DFT-r2SCAN run on KCrGeS3 (space group P21/m, monoclinic) finished: T_Curie = 59 K, mean-field critical temperature = 179 K, Curie-Weiss temperature θCW = 179 K, magnon band width = 48 meV
DFT-r2SCAN run on intermetallic SrMgIn2 (space group P4/mmm, tetragonal) finished: Sr-4d N(EF) per eV per Sr atom = 0.27, In-5s N(EF) per eV per In atom = 0.052, In-5p N(EF) per eV per In atom = 0.37
DFT-HSE06 run on Fe2Am2O3Se2 (space group I4/mmm) finished: computed Eg^dir = 1.65 eV
DFT-r2SCAN run on strontium calcium tungsten oxide Sr2CaWO6 (space group Fm-3m, cubic) finished: Pugh ratio (K/G) = 2.37, P-wave velocity VP = 5.88 km s⁻¹, sound velocity vT (shear mode) = 3.06 km s⁻¹, Debye-averaged speed of sound = 3.42 km s⁻¹, Debye temperature (ΘD) = 421 K, minimum lattice thermal conductivity = 1.1 W/mK